Simulation summary

Task: estimate the r2SCAN result for MgGaAlO4 [P4122].
Answer: stiffness coefficient c11 384 GPa, stiffness coefficient c12 84.1 GPa, stiffness coefficient c13 153 GPa, stiffness coefficient c33 303 GPa, stiffness coefficient c44 151 GPa and stiffness coefficient c66 81.4 GPa

Task: estimate the r2SCAN result for orthorhombic Zr3ZnAl [Cmcm].
Answer: stiffness coefficient c44 85.1 GPa, stiffness coefficient c55 17.7 GPa and stiffness coefficient c66 87.1 GPa

Q: What does r2SCAN give for monoclinic AgV2O6 [C2/c] (remark: elastically unstable)?
A: The stiffness coefficient c46 is 4.4 GPa.

Q: What does r2SCAN+U give for orthorhombic Na2FeO4 [Cmcm]?
A: The stiffness coefficient c44 is 19.3 GPa, the stiffness coefficient c55 is 26.1 GPa and the stiffness coefficient c66 is 8.0 GPa.

Q: What does r2SCAN+rVV10 give for triclinic C4H12N2O13Sr2 [P-1]?
A: The stiffness coefficient c45 is -4.1 GPa, the stiffness coefficient c46 is 4.9 GPa and the stiffness coefficient c56 is -3.5 GPa.

Q: What does r2SCAN+rVV10 give for hexagonal Ho6FeBi2 [P-62m]?
A: The stiffness coefficient c11 is 110 GPa, the stiffness coefficient c12 is 39.6 GPa, the stiffness coefficient c13 is 44.5 GPa, the stiffness coefficient c33 is 85.7 GPa and the stiffness coefficient c44 is 49.1 GPa.

Task: estimate the r2SCAN result for Li2NpN2 [P-3m1].
Answer: stiffness coefficient c11 254 GPa, stiffness coefficient c12 78.6 GPa, stiffness coefficient c13 62.5 GPa, stiffness coefficient c33 196 GPa, stiffness coefficient c44 75.3 GPa and stiffness coefficient c14 -24.2 GPa

Task: estimate the r2SCAN result for AuIrSe2 [R-3m].
Answer: stiffness coefficient c11 144 GPa, stiffness coefficient c12 58.9 GPa, stiffness coefficient c13 80.8 GPa, stiffness coefficient c33 283 GPa, stiffness coefficient c44 14.0 GPa and stiffness coefficient c14 -1.2 GPa